DD-r2SCAN run on quartz (O2Si) (space group P3_221), C_{O}–K_{i}, net spin 2 μB at charge +1 and 1 μB at charge 0, in a metastable form at charge 0 (remark: such barriers missed their lab check, and real ones can be far lower) finished: Marcus barrier for electron capture in charge state +1 = 2.14 eV
rev-vdW-DF2 run on hydroxyl-covered (0001) plane of α-phase Al2O3 with 15.3 × 10¹⁴ bridging OH groups per cm², ordered monolayer of the aminosilane C15H33NSi (O-H* + R-SiMe2(NMe2) → O-SiMe2R* + HNMe2, R = undec-10-enyl), 3.41 molecules per nm², 2 per cell (remark: this kind of calculation missed its lab check; such changes were mostly too negative) finished: surface-dipole contribution to the work function change on coating (vacuum-level step, no band bending) = 0.75 eV
r2SCAN meta-GGA run on amorphous oxide of In and Zn in the atomic ratio 1:1, Zn atom (bonded to 4 O at 1.93 to 2.00 Å), defect-free, quenched sample 7 (remark: such values missed their lab check; a learned potential made the glass) finished: ⁶⁷Zn NQCC (C_Q) = 16.9 MHz, electric-field-gradient (EFG) asymmetry η = 0.45
rev-vdW-DF2 run on (CH3)3CNH2 adsorbed on (110)-oriented Mo precovered with ethylbenzene at 1.7 × 10¹⁴ molecules/cm², 1.75 nm² cell, PhEt: ethylbenzene (remark: the search may have missed a lower arrangement of the layer) finished: net Bader charge of the adsorbate = -0.03 e, work function shift upon adsorption = -0.28 eV, upper end of the adsorbate's harmonic vibrational spectrum = 3326 cm-1
PW6B95-D3(BJ)//ωB97X-D3(BJ) run on prereaction complex for the ligand exchange SnH3(CH3)(g) + AlH3(g) → SnH4(g) + AlH2(CH3)(g), singlet (remark: not checked against measurements) finished: enthalpy change from the free reactants at 298 K = -39.4 kJ mol⁻¹
r2SCAN+rVV10 on rescaled r2SCAN geometries run on AlRu (space group Pm-3m), Br interstitial migration (remark: not checked against measurements; the small cell strains the interstitial, raising its energy; the small cell strains the saddle, raising its energy) finished: migration barrier for 3D diffusion without ZPE correction = 0.85 eV, 3D diffusion barrier with r2SCAN zero-point correction = 0.83 eV
rev-vdW-DF2//r2SCAN+rVV10 run on initially clean monoclinic WO3(001) with 0.9 O per nm² each replaced by 2 F, removal of one surface atom as WO2F2(g), 1.08 nm² cell (remark: not checked against measurements; an upper bound) finished: energy cost of removal at the easiest site found, with any ligands abstracted from the surface = 3.99 eV
r2SCAN meta-GGA run on additional Cl atom in a-Ta75Si25, in one cell, at the highest saddle of the easiest endless path, with nearby atoms Ta 2.31, Si 2.52, Ta 2.54, Ta 2.68, Ta 2.71 Å away, without zero-point energy (remark: not checked against measurements; for H in metallic glasses such barriers are mostly above the measured ones; a learned potential made the glass) finished: activation energy Qp for permeation from gaseous Cl2 on a per-atom basis = 3.37 eV